First-principles data

Sn2HfTiO6 (Pmm2) | DFT (PBE) | E_f: -2.40 eV atom⁻¹
Sc3V3N8 (P-6) | DFT (PBE) | E_f: -1.03 eV atom⁻¹
ordered Mg0.4Zn0.6Te (R3m) | MACE-MPA-0 (machine-learned potential) | E_f: -0.65 eV atom⁻¹
Ga4PAs2Sb (Pmm2) | DFT (PBE) | E_f: -0.29 eV atom⁻¹
PtPdSi (P-43m) | PET-OMat-S (machine-learned potential) | E_f: -0.69 eV atom⁻¹
HfGeO4 (Cmmm) | DFT (PBEsol) | E_f: -2.56 eV atom⁻¹
HfPtS4 (P3m1) | r2SCAN+D3(BJ) | E_f: -1.19 eV atom⁻¹
Ni4SiO7 (P63) | PBE+U | E_f: -1.62 eV atom⁻¹